First-principles data

1. Tl2PBi (No. 122): PET-OMAD-S (machine-learned potential) atomic volume 32.9 A^3/atom
2. V3Cr3RhGa (No. 146): DFT-r2SCAN (remark: doubtful: a missing or small moment may come from starting with too little spin, or none) near-Fermi-level density of states (DOS, window half-width ≈ 0.2 eV) 1.387 states/eV per atom
3. Cu2NiMoO6 (No. 146): SevenNet-0 (machine-learned potential) (remark: without LO-TO splitting) highest optical phonon frequency at Γ 688 cm-1
4. FePdNi6 (No. 187): PBEsol+DMFT max. long-lived d moment (PM state) 2.686 Bohr magnetons, largest instantaneous d-shell magnetic moment 2.868 Bohr magnetons
5. Hf4SnS7Se3 (No. 156), +0.8% uniaxial strain along [11-20]: HSE06+D3 strain averaged over the two transverse directions -0.140 %
6. Mg3RuPd2Sn3 (No. 189): SCAN (remark: doubtful) near-Fermi-level density of states (DOS, window half-width ≈ 0.2 eV) 0.438 states/eV per atom
7. carbon ditelluride (No. 60), +1.2% biaxial strain in the (001) plane: HSE06+D3 a-axis lattice constant 6.698 Å, b 8.688 Å, lattice parameter c 8.095 Å, theoretical density 3.768 g/cm³, mean nearest-neighbor separation 1.895 Å, shortest Te nearest-neighbour distance 1.895 Å
8. FeCo5Ga2 (No. 139): r²SCAN-L net magnetic moment μ 1.21 μ_B/atom
9. Zr3Se2Te4 (No. 164), -0.75% biaxial strain in the (0001) plane: r²SCAN+rVV10 near-Fermi-level density of states (DOS, window half-width ≈ 0.2 eV) 0.251 states/eV per atom, energy difference ΔE with respect to the unstrained lattice 1.098 meV/atom, mean in-plane stress σ∥ (positive = tensile) -0.713 GPa
10. Pt4CoAl5 (P4/mmm): mBEEF near-Fermi-level density of states (DOS, window half-width ≈ 0.2 eV) 0.385 states/eV per atom, spin polarization around the Fermi energy -4.72 %, largest atomic spin magnetic moment 0.998 Bohr magnetons
11. Sc4RuNi (No. 97), at 4 GPa: DFT-HSE06 c33 200.4 GPa, c44 8.47 GPa, polycrystalline Poisson's ratio ν (Hill average) 0.410, polycrystalline longitudinal sound velocity 5.238 km/s, aggregate shear-wave velocity VS 2.048 km/s, ΘD (elastic) 260.5 K
12. Sn3PbO8 (No. 6), -2% biaxial strain in the (001) plane: DFT-r2SCAN longest Sn–X distance (X = first-shell neighbor) 2.719 Å, strain perpendicular to the (001) plane 5.126 %